Calculated properties

PBEsol gives the (001) facet of c-sodium thiophosphate (17.3 Å film) a mean nearest-neighbour (NN) spacing of 2.347 angstrom, a slab thickness d between the centres of the outermost atoms of 16.36 angstrom and a minimum interatomic distance of 2.050 angstrom.
PBE gives the (11-20) facet of rhombohedral GaAlN2 (#166) (4.4 Å film) a mean nearest-neighbour (NN) spacing of 2.028 angstrom, a slab thickness d between the centres of the outermost atoms of 2.989 angstrom and a minimum interatomic distance of 1.982 angstrom.
PBEsol gives the (100) facet of monoclinic LiCuO2 (#12) (5.0 Å film) a mean nearest-neighbour (NN) spacing of 1.893 angstrom, a slab thickness d between the centres of the outermost atoms of 3.079 angstrom and a minimum interatomic distance of 1.831 angstrom.
PBE gives a (100) thin film of Al2Cd (about 9 Å thick ({110} on the underlying cubic axes), with Sn for the outermost Cd) a mean nearest-neighbour (NN) spacing of 2.808 angstrom, a thickness between the outermost atoms of 7.438 angstrom and a distance from a substituted site to the nearest host atom in the film of 2.986 angstrom.
PBE predicts that the (110) facet of nickel (Ni) (9.9 Å film) has a mean nearest-neighbour (NN) spacing of 2.418 angstrom, a slab thickness d between the centres of the outermost atoms of 8.502 angstrom and a minimum interatomic distance of 2.387 angstrom.
PBEsol gives the (001) facet of tetragonal LiGe (#141) (5.7 Å film) a mean nearest-neighbour (NN) spacing of 2.728 angstrom, a slab thickness d between the centres of the outermost atoms of 4.319 angstrom and a minimum interatomic distance of 2.658 angstrom.
PBEsol predicts that the (11-20) facet of hexagonal KMgAs (#186) (4.5 Å film) has a mean nearest-neighbour (NN) spacing of 2.697 angstrom, a slab thickness d between the centres of the outermost atoms of 4.812 angstrom and a minimum interatomic distance of 2.476 angstrom.
PBE predicts that the (001) facet of orthorhombic TaW2Si6 (#69) (13.8 Å film) has a mean nearest-neighbour (NN) spacing of 2.585 angstrom, a slab thickness d between the centres of the outermost atoms of 11.65 angstrom and a minimum interatomic distance of 2.516 angstrom.